Compound; Space group; Case; Theory; Remark; Result
HgSn3Te3Se; Amm2; with the lattice vectors of PbSn3Te3Se; r²SCAN; -; N(E) within ~0.2 eV of EF 0.064 states/eV per atom
ZrCu2Ga; Fm-3m; uniaxial strain ∥ [111]: -2.25%; optB88-vdW; -; "N(E) within ~0.2 eV of EF 0.310 states/eV per atom; average electron speed at the Fermi level 7.199 10⁵ m/s; strain energy per atom 4.498 meV per atom; uniaxial stress (+ tensile, − compressive) -4.566 GPa"
CoAu5; Cmmm; -; r²SCAN; not the ground state; "N(E) within ~0.2 eV of EF 0.314 states/eV per atom; spin polarization P close to the Fermi level -19.19 %; maximum local spin moment 2.060 μ_B"
PbGe3; R-3m; -; PBEsol+SOC; -; N(E) within ~0.2 eV of EF 0.135 states/eV per atom
WCu4Al3; I4/mmm; -; PBEsol; -; "N(E) within ~0.2 eV of EF 0.318 states/eV per atom; modulus of rigidity (Hill average) 75.14 GPa; E_VRH 194.5 GPa; C11 254.5 GPa; C12 87.43 GPa; C13 135.8 GPa"
W4NbC5; Amm2; -; AM05; -; N(E) within ~0.2 eV of EF 0.342 states/eV per atom
Sc3Pb; Pm-3m; -; revTPSS; -; "N(E) within ~0.2 eV of EF 2.175 states/eV per atom; average electron speed at the Fermi level 1.735 10⁵ m/s"
CoPt2Fe2; I4mm; -; PBEsol; -; "N(E) within ~0.2 eV of EF 0.798 states/eV per atom; spin polarization P close to the Fermi level -47.12 %; modulus of rigidity (Hill average) 92.45 GPa; E_VRH 244.8 GPa; C11 381.2 GPa; C12 107.2 GPa"